First-principles data

[r²SCAN] (100) Pt4YCaSi4 surface (P4mm, tetragonal): surface energy = 1.29 J m-2